{"compound": "Al3Y2Si2", "space_group": "No. 12", "system": "r2SCAN-optimized geometry with lattice parameters b < c < a", "method": "LAK + Boltzmann transport with a constant mean free path", "remark": "the same calculation in r2SCAN missed its lab check", "orientation-averaged normal Hall coefficient at 295 K (low field, negative for n-type conduction) [×10⁻¹⁰ m³/C]": 4.98}
{"compound": "free-standing (001) slab of polar orthorhombic (Pca21) Hf0.5Zr0.5O2 with 2 cation layers", "system": "polar axis: c, ordering: alternate Hf and Zr planes, adsorbates: none, face labels: by as-cut polarization", "method": "PBEsol on r2SCAN+rVV10 geometries", "remark": "not checked against measurements", "bulk energy of the parent phase with respect to monoclinic P21/c bulk [meV per cation]": 55.8}
{"compound": "the aqueous cleavage of the Zr-N bond of Zr(OH)3-NHZr(OH)3 (a cluster model of the oxidised surface of a nitride of Zr) by F⁻", "system": "3 further explicit waters, etchant at 1 mol/L, a path on which the metal first binds the new group", "method": "ωB97M-V/SMD//B3LYP-D4", "remark": "this method missed its lab check; the metal has fewer neighbors than in many solids, so may react far more easily than its film; the metal may hold too few waters; ωB97M-V's barriers on metals are below measured ones; forms with a further bridge, which can be much lower, were left out", "maximum Gibbs energy rise from the reactants or any minimum to a later transition state at 25 °C [kJ/mol]": 58.2, "log10 of the per-bond transition state theory rate in s⁻¹ at 25 °C in 1 M etchant": 2.6}
{"compound": "sinoite (Si2N2O)", "system": "O vacancy (V_O), net spin moment: 1 μB for charge -1, 0 μB for charge -2", "method": "HSE06 + one-dimensional multiphonon theory", "remark": "a lower electronic state was found; depends on where the coupling is taken; such values missed their lab check badly, and real capture can be far faster", "σn(T = 300 K) for direct multiphonon capture of an electron at a defect of charge -1 [cm²]": 3e-22, "σn(T = 150 K) for direct multiphonon capture of an electron at a defect of charge -1 [cm²]": 2.1e-24, "σn(T = 450 K) for direct multiphonon capture of an electron at a defect of charge -1 [cm²]": 3.5e-21, "direct multiphonon rate coefficient for electron capture at T = 300 K into the defect with initial charge q = -1 [cm³/s]": 5.2e-15, "activation energy of the electron capture cross-section near 300 K, charge state -1 [eV]": 0.17}